According to r²SCAN, CdNiC2O6 (space group R-3) has a unit cell dimension a of 4.757 angstrom and a cell length c of 15.52 angstrom.
At the HISS+SOC level, a (100) slab of indium aluminum oxide InAlO3 (space group Pnma) (slab thickness = 5.2 Å) (remark: doubtful: it includes the strain energy of another functional's geometry) shows a γ_surf of 1.47 J/m^2.
According to HISS, a (10-10)-oriented Cs3ClBr2 surface (space group P-3m1) (slab thickness = 4.3 Å) has a theoretical band-gap energy of 4.81 eV.
At the PBEsol level, Y substituting for Sc (site 1 of 3) in Sc3MnS6 (space group R3) (1 in 9) shows a substitution energy E_sub of -0.26 eV.
At the r²SCAN level, a neutral La vacancy in LaF2I (space group R-3m) (32-atom cell) shows a net μ_spin per cell of 1 μ_B and a highest spin magnetic moment among all atomic sites of 0.220 μ_B.
At the HISS level, Mg substituting for Ti (site 1 of 2) in Ti4CrAlC2 (space group P-6m2) (6.25% Mg) shows a density of electronic states g(E) within roughly 0.4 eV on either side of the Fermi level of 0.306 states/eV per atom, a spin polarization around the Fermi energy of 37.95 %, a net μ_spin per cell of 15.09 μ_B and a highest spin magnetic moment among all atomic sites of 4.396 μ_B.
At the PBEsol level, a neutral native germanium interstitial in ordered YNi2Sn0.5Ge1.5 (space group P-4m2) (supercell of 30 atoms) shows a density of electronic states g(E) within roughly 0.4 eV on either side of the Fermi level of 0.533 states/eV per atom.
According to r²SCAN, the Ba-La-Au compound Ba3LaAu4 (space group P4/mmm) has a density of electronic states g(E) within roughly 0.4 eV on either side of the Fermi level of 0.733 states/eV per atom.
According to r²SCAN, V4Co3Ru (space group Im-3m) has an atomic volume of 12.4 Å^3/atom.
According to r²SCAN+rVV10, a neutral aluminum vacancy in ordered PdIn0.75Al0.25 (space group R3) (supercell of 32 atoms) has a density of electronic states g(E) within roughly 0.4 eV on either side of the Fermi level of 0.362 states/eV per atom.
Experimentally, bulk Ta2Al (P42/mnm) has a band gap of 0 eV (metallic, no gap). At the HSE06 level, a (001) slab of Ta-Al compound Ta2Al (space group I4_1/amd) (slab thickness = 19.4 Å) shows a theoretical band-gap energy of 0.00 eV.
When bulk TaAl (phase not stated) is measured, the band gap is 0 eV (metallic, no gap). According to r²SCAN, the (100) surface of TaAl (space group I41/amd) (9.8 Å film) has a theoretical band-gap energy of 0.00 eV.
According to HISS, L10 NbIr has a density of electronic states g(E) within roughly 0.4 eV on either side of the Fermi level of 0.638 states/eV per atom.
According to SevenNet-l3i5 (machine-learned potential), the cesium silver bromide CsAg2Br3 (space group Cmcm) has an atomic volume of 37.4 Å^3/atom.
According to PBEsol, a lead-on-gallium substitution in rock salt GaTe (sublattice concentration 1/27) has a substitution energy E_sub of 0.25 eV.
At the r²SCAN level, neutral hydrogen at an interstitial site in MgMnBi2S4Cl2 (space group C2/m) (supercell of 30 atoms) (remark: not the ground state) shows a net μ_spin per cell of 14 μ_B and a highest spin magnetic moment among all atomic sites of 4.438 μ_B.
At the OFR2 level, the Mn-Co-Zn-In compound Mn2Co4ZnIn (space group P4/mmm) shows a theoretical band-gap energy of 0.00 eV.
At the BEEF-vdW level, a (100) slab of Ca-Mg-Zn compound CaMg2Zn9 (space group C2/m) (slab thickness = 8.5 Å) shows a WF of 4.30 eV.
According to r²SCAN+SOC, a tin-on-arsenic substitution in barium tantalum ruthenium arsenide BaTaRuAs2 (space group I-4m2) (sublattice concentration 1/10) (remark: doubtful: it includes the strain energy of another functional's geometry) has a substitution energy E_sub of 1.61 eV.
At the PBEsol level, a neutral germanium vacancy in lanthanum cobalt germanide La5Co2Ge (space group Fmmm) (supercell of 32 atoms) shows a density of electronic states g(E) within roughly 0.4 eV on either side of the Fermi level of 0.988 states/eV per atom.
At the r²SCAN level, a (11-20) slab of niobium vanadium nitride Nb3VN4 (space group P3m1) (slab thickness = 7.8 Å) shows a mean nearest-neighbour distance of 1.952 angstrom, a slab thickness between the outermost nuclei of 7.020 angstrom and a minimum interatomic distance of 1.825 angstrom.
At the PBEsol level, the Ca-Pb-Ag-Bi compound CaPbAg2Bi2 (space group Cm) shows a theoretical density of 9.338 g cm⁻³, a mean nearest-neighbour distance of 2.994 angstrom, an average distance between Ca and its 14 nearest neighbours of 3.453 angstrom and an average distance between Pb and its 14 nearest neighbours of 3.476 angstrom.
According to LDA, a neutral tellurium vacancy (site 7 of 7) in ScGeSb3Te7 (space group P3m1) (36-atom host supercell, chemical potentials taken from the elemental phases) (remark: doubtful: it includes the strain energy of another functional's geometry) has an E_form of 1.67 eV.
At the r²SCAN level, a neutral tellurium vacancy in scandium silver telluride ScAgTe2 (space group P-42_1m) (supercell of 32 atoms) shows a mean radial displacement of the defect's first coordination shell (positive outward) of -0.545 angstrom and a maximum host-atom displacement Δr_max of 2.055 angstrom.
According to LDA, the strontium yttrium chromium oxide SrYCr2O8 (space group I-4m2) has a density of electronic states g(E) within roughly 0.4 eV on either side of the Fermi level of 0.504 states/eV per atom, a spin polarization around the Fermi energy of 37.71 % and a highest spin magnetic moment among all atomic sites of 0.313 μ_B.
At the HSE06 level, the (001) surface of Rb2TiBr4I2 (space group C2/m) (12.4 Å film) shows a VBM depth below vacuum of 6.53 eV.
At the HSE03 level, the (110) surface of Ti3Ru (space group P4/mmm) (6.4 Å film) shows a theoretical band-gap energy of 0.00 eV.
According to r²SCAN, the Ag-In compound Ag13In3 (space group Amm2) has a unit cell dimension a of 8.362 angstrom, a lattice parameter b of 8.163 angstrom and a cell length c of 8.500 angstrom.
At the HISS level, an isolated sheet of copper tin chloride Cu2SnCl6 (space group R3) (4-layer) (remark: doubtful) shows an electron affinity χ of 4.53 eV.
According to r²SCAN+rVV10, a (11-20)-oriented CdIn4As4Se surface (space group R3m) (slab thickness = 8.6 Å) has a VBM depth below vacuum of 5.27 eV.
According to PBEsol, a (001) slab of Cr-Al compound Cr2Al3 (space group P4_132) (slab thickness = 6.5 Å) (remark: doubtful) has a magnetic moment of 0.06 μB/atom.
Measurements on MnAlF5 (phase not stated) find an ordered moment of 4.05 μB (for Mn, 1.2 K). According to r²SCAN, the manganese aluminum fluoride MnAlF5 (space group Cmcm) has a highest spin magnetic moment among all atomic sites of 4.368 μ_B.